Simulation summary

With DFT-r2SCAN, we obtain for lithium- and gallium-codoped wurtzite ZnO, with 25% and 25% of cation sites occupied, respectively (zero stress, one Zn24Li12Ga12O48 SQS supercell, coherent switching path through the planar layered-hexagonal structure) (remark: the same calculation in r2SCAN+rVV10 missed its lab check; real films switch at far lower fields) an ideal coercive field from the steepest point of the switching energy profile, forward of 15.4 MV/cm and a backward intrinsic coercive field (maximum-slope estimate from the switching path) of 15.2 MV/cm.

Calculations on polar o-HfO2 with 6.25% of the cations replaced by Sn (film orientation (001), biaxial strain -2%, one Hf30Sn2O64 SQS, switching path: uniform, polar ↔ spacer layer swap) with r2SCAN+rVV10 (remark: this method missed its lab check; real films switch at far lower fields) yield an ideal coercive field from the steepest point of the switching energy profile, forward of 20.4 MV/cm and a backward intrinsic coercive field (maximum-slope estimate from the switching path) of 20.5 MV/cm.

With r2SCAN+rVV10, we obtain for Y- and F-doped o-Hf0.5Zr0.5O2 (Pca2₁), Y on 3.12% of cation sites and F on 1.56% of anion sites (stress-free boundary conditions, one quasirandom Zr16Hf15YO63F simulation cell, whole-cell polarization switching that swaps polar and spacer layers) (remark: this method missed its lab check; another path to the same state is lower; real films switch at far lower fields) an ideal coercive field from the steepest point of the switching energy profile, forward of 16.7 MV/cm and a backward intrinsic coercive field (maximum-slope estimate from the switching path) of 14.7 MV/cm.

Calculations on HfO2 (polar orthorhombic Pca2₁) doped with La on 6.25% of the cation sublattice and charge-balanced by vacancies on 1.56% of O sites (film orientation (001), biaxial strain -2%, one Hf30La2O63 SQS, switching path: uniform, polar ↔ spacer layer swap) with DFT (LDA) (remark: the same calculation in r2SCAN+rVV10 missed its lab check; real films switch at far lower fields) yield an ideal coercive field from the steepest point of the switching energy profile, forward of 14.5 MV/cm and a backward intrinsic coercive field (maximum-slope estimate from the switching path) of 5.5 MV/cm.

With DFT-r2SCAN, we obtain for ZrO2 (polar orthorhombic Pca2₁) doped with Lu on 6.25% of the cation sublattice and charge-balanced by vacancies on 1.56% of O sites (film orientation (001), biaxial strain -2%, one Zr30Lu2O63 SQS, switching path: uniform, polar ↔ spacer layer swap) (remark: the same calculation in r2SCAN+rVV10 missed its lab check; real films switch at far lower fields) an ideal coercive field from the steepest point of the switching energy profile, forward of 7.6 MV/cm and a backward intrinsic coercive field (maximum-slope estimate from the switching path) of 6.2 MV/cm.

With DFT-PBEsol, we obtain for La,Ta-codoped polar orthorhombic HfO2 (Pca2₁) with 6.25% La and 6.25% Ta on the cation sites ((001) thin film, in-plane biaxial strain 0%, one Hf28La2Ta2O64 quasirandom supercell, homogeneous ferroelectric switching with the path passing through the tetragonal polymorph) (remark: the same calculation in r2SCAN+rVV10 missed its lab check; the tetragonal structure is distorted; real films switch at far lower fields) an ideal coercive field from the steepest point of the switching energy profile, forward of 12.8 MV/cm and a backward intrinsic coercive field (maximum-slope estimate from the switching path) of 14.4 MV/cm.

Calculations on polar orthorhombic (Pca21) Hf0.5Zr0.5O2 with Sr on 6.25% of the cation sites and Nb on 12.5% of the cation sites (stress-free, one quasi-random Hf13Zr13Nb4Sr2O64 cell, uniform polarization reversal with oxygen crossing the cation planes, through Pbcm) with DFT-r2SCAN (remark: the same calculation in r2SCAN+rVV10 missed its lab check; real films switch at far lower fields) yield an ideal coercive field from the steepest point of the switching energy profile, forward of 14.2 MV/cm and a backward intrinsic coercive field (maximum-slope estimate from the switching path) of 16.6 MV/cm.

With DFT-r2SCAN, we obtain for zinc- and titanium-codoped wurtzite AlN, with 16.7% and 16.7% of cation sites occupied, respectively (ε = -3% (biaxial), (0001) film, Al32Zn8Ti8N48 SQS supercell, collective wurtzite-to-wurtzite inversion via the layered-hexagonal geometry) (remark: the same calculation in r2SCAN+rVV10 missed its lab check; real films switch at far lower fields) an ideal coercive field from the steepest point of the switching energy profile, forward of 45.4 MV/cm and a backward intrinsic coercive field (maximum-slope estimate from the switching path) of 43.5 MV/cm.

Calculations on Zn0.67Mg0.33O (wurtzite), Be content 4.17% of cation sites (zero stress, one Zn30Mg16Be2O48 SQS supercell, coherent switching path through the planar layered-hexagonal structure) with DFT (LDA) (remark: the same calculation in r2SCAN+rVV10 missed its lab check; real films switch at far lower fields) yield an ideal coercive field from the steepest point of the switching energy profile, forward of 14.2 MV/cm and a backward intrinsic coercive field (maximum-slope estimate from the switching path) of 13.6 MV/cm.

Calculations on Ba,Ta-codoped polar orthorhombic ZrO2 (Pca2₁) with 3.12% Ba and 6.25% Ta on the cation sites (zero stress, one Zr29Ta2BaO64 SQS supercell, coherent switching, oxygen moving across the cation planes, Pbcm pathway) with r2SCAN+rVV10 (remark: this method missed its lab check; real films switch at far lower fields) yield an ideal coercive field from the steepest point of the switching energy profile, forward of 13.9 MV/cm and a backward intrinsic coercive field (maximum-slope estimate from the switching path) of 14.4 MV/cm.

With DFT (LDA), we obtain for Hf0.5Zr0.5O2 (polar orthorhombic Pca2₁) doped with Gd on 12.5% of the cation sublattice and charge-balanced by vacancies on 3.12% of O sites ((111)-oriented film at 0% epitaxial strain, biaxial, one Hf14Zr14Gd4O62 special quasirandom structure, uniform switching through the Pbcm phase, oxygen ions passing through the cation planes) (remark: the same calculation in r2SCAN+rVV10 missed its lab check; real films switch at far lower fields) an ideal coercive field from the steepest point of the switching energy profile, forward of 23.1 MV/cm and a backward intrinsic coercive field (maximum-slope estimate from the switching path) of 27.5 MV/cm.

Calculations on polar orthorhombic (Pca21) ZrO2 with Sr on 3.12% of the cation sites and Nb on 6.25% of the cation sites (stress-free, one quasi-random Zr29Nb2SrO64 cell, uniform polarization reversal through the tetragonal structure) with DFT-r2SCAN (remark: the same calculation in r2SCAN+rVV10 missed its lab check; real films switch at far lower fields) yield an ideal coercive field from the steepest point of the switching energy profile, forward of 9.1 MV/cm and a backward intrinsic coercive field (maximum-slope estimate from the switching path) of 8.1 MV/cm.